{"compound": "gaseous FeCpCl(CO)", "system": "name: carbonylchloro(cyclopentadienyl)iron", "method": "G0W0@ωB97X-D3(BJ)//ωB97X-D3(BJ)", "remark": "not checked against measurements; a ground state's spin is unsure", "ionisation energy of occupied level 25, counted from the highest, degenerate levels grouped [eV]": 23.0, "ionisation energy of occupied level 26, counted from the highest, degenerate levels grouped [eV]": 23.3, "ionisation energy of occupied level 27, counted from the highest, degenerate levels grouped [eV]": 27.8, "ionisation energy of occupied level 28, counted from the highest, degenerate levels grouped [eV]": 35.5}
{"compound": "gaseous RhCp(CO)(SMe2)", "system": "name: carbonyl(cyclopentadienyl)(dimethyl sulfide)rhodium", "method": "G0W0@ωB97X-D3(BJ)//ωB97X-D3(BJ)", "remark": "not checked against measurements", "ionisation energy of occupied level 25, counted from the highest, degenerate levels grouped [eV]": 26.7, "ionisation energy of occupied level 26, counted from the highest, degenerate levels grouped [eV]": 33.3}
{"compound": "gaseous Co(CO)(NO)(PMe3)", "system": "name: carbonyl(nitrosyl)(trimethylphosphine)cobalt", "method": "G0W0@ωB97X-D3(BJ)//ωB97X-D3(BJ)", "remark": "not checked against measurements; spin-contaminated", "ionisation energy of occupied level 25, counted from the highest, degenerate levels grouped [eV]": 15.5, "ionisation energy of occupied level 26, counted from the highest, degenerate levels grouped [eV]": 15.5, "ionisation energy of occupied level 27, counted from the highest, degenerate levels grouped [eV]": 15.8, "ionisation energy of occupied level 28, counted from the highest, degenerate levels grouped [eV]": 15.8, "ionisation energy of occupied level 29, counted from the highest, degenerate levels grouped [eV]": 16.1, "ionisation energy of occupied level 30, counted from the highest, degenerate levels grouped [eV]": 18.4}
{"compound": "gaseous Mo(tBu)Cl5", "system": "name: (tert-butyl)pentachloromolybdenum", "method": "G0W0@ωB97X-D3(BJ)//ωB97X-D3(BJ)", "remark": "not checked against measurements", "ionisation energy of occupied level 25, counted from the highest, degenerate levels grouped [eV]": 26.2}